Simulation summary

Formula; Symmetry; Case; Theory; Remark; CBM effective mass [m_0]
chalcopyrite GaCuTe₂; -; +0.5% [110] uniaxial strain; HSE06; -; 0.10
Al₈PAs₅Sb₂; R3m; (11-20) biaxial strain, ε = -0.5%; PBEsol; doubtful: the gap is so narrow that the bands may be inverted; 0.35
CIN; Pmmn; -; LDA; doubtful; 0.90
AlCuMg₂S₄; I-42m; -; SCAN; -; 0.25
CClN; Imm2; -; LDA; -; 0.97
Al₄GaPAs₄; Imm2; -; PBEsol; doubtful; 0.32
Cs2InSb; P21/m; +0.5% uniaxial strain along [010]; revTPSS; doubtful; 1.00
Al3N2P; Cmc21; -; HSE06; -; 0.37
Al4As3Sb; R3m; +1% uniaxial strain along [0001]; r2SCAN; -; 0.32
Na2ZnBr4; Cmmm; -1% biaxial strain in the (001) plane; r2SCAN; -; 0.40
AgF2H; R-3m; -; rSCAN; -; 0.56
Cs₃PSeS₂; Cm; Cm site ordering, fraction of unlike pairs = 33%; vdW-DF3-opt1; -; 0.68
BiLuH₂O₂S₂; Pm; -; PBEsol; -; 0.58
C₁₈H₂₂As₂O₄; P-1; -; r2SCAN+D3(BJ); -; 2.92
C₃H₃BrO₂; Cmc2₁; pressurized to 3 GPa; vdW-DF-C09; doubtful; 3.11
GaHg₂NaSe₃S; Cm; -; r2SCAN; -; 0.10
C₁₄H₁₆N₂S₆; P-1; pressurized to 4 GPa; rVV10; doubtful: the cell isn't fully relaxed; 1.40
C6H14O5; C2; at 4.5 GPa; r2SCAN+D3(BJ); -; 2.77
Cd₄CaSr₃O₈; Pm; -; PBEsol; -; 0.25
rhombohedral FeBiO₃; -; (11-20) biaxial strain, ε = +2%; PBEsol; doubtful; 6.08
C₂H₈N₄O₃; P2₁/c; pressurized to 2 GPa; rVV10; -; 1.67
CH₆BF₄N₃; R3m; pressurized to 3 GPa; PBEsol+D3(BJ); -; 2.03
YbIn2O4; C2/m; -; AK13; -; 0.38
Pb₂I₃Br; P-3m1; -; optB88-vdW; -; 0.51